Calculated properties

According to r2SCAN, an Ag$_{\mathrm{Pd}}$ center in BaPd$_2$Cu$_3$ [P6/mmm, no. 191] (1/12 substitution) has an electronic density of states near the Fermi level (within about 0.4 eV) of 0.280 states/eV per atom. According to rev-vdW-DF2, a sheet of Nb3WSe8 has an electronic density of states near the Fermi level (within about 0.4 eV) of 0.550 states/eV per atom. At the r2SCAN level, a neutral vanadium antisite on the W site (site 2 of 2) in V$_2$W$_3$N$_5$ [P$\bar{6}$m2, no. 187] (40-atom supercell) shows an electronic density of states near the Fermi level (within about 0.4 eV) of 0.409 states/eV per atom. At the HSE06 level, an In$_{\mathrm{Al}}$ center (10-fold site) in NiAl$_2$ [I4/mmm, no. 139] (1/20 substitution) shows an electronic density of states near the Fermi level (within about 0.4 eV) of 0.301 states/eV per atom. At the PBEsol level, a neutral O$_{\mathrm{i}}$ center in Ba$_8$RhPt$_3$ [R$\bar{3}$m, no. 166] (24-atom supercell) shows an electronic density of states near the Fermi level (within about 0.4 eV) of 0.575 states/eV per atom. At the r2SCAN level, a two-dimensional structure of VTaCSe$_2$ shows an electronic density of states near the Fermi level (within about 0.4 eV) of 0.274 states/eV per atom. At the HSE06 level, NbMoW$_{12}$Al$_2$ [C2/m, no. 12] shows an electronic density of states near the Fermi level (within about 0.4 eV) of 0.436 states/eV per atom and a ΔE$_{mix}$ vs. R$\bar{3}$m MoW$_6$Al and R$\bar{3}$m NbW$_6$Al of -0.700 meV per atom. At the PBEsol level, a Mn$_{\mathrm{Al}}$ center in Pd$_2$Al [Pnma, no. 62] (1/8 substitution) shows an electronic density of states near the Fermi level (within about 0.4 eV) of 0.372 states/eV per atom, a spin polarisation of the electronic states near the Fermi level of 0.97 %, a cell spin magnetic moment of 4.302 Bohr magnetons and a maximum site-projected spin moment of 3.858 Bohr magnetons.